Simulation summary

| Formula | Theory | Result |
|---|---|---|
| rhombohedral AgScO₂ (0001)/hexagonal MoSe₂ (0001) interface | r2SCAN+rVV10 | work of separation 0.871 J/m²; shortest distance across 2.47 Å; interface dipole -0.197 eV |
| fcc Al (111)/cubic FeRh (111) interface | r2SCAN+rVV10 | work of separation 4.38 J/m²; shortest distance across 2.39 Å; contact potential -0.589 eV |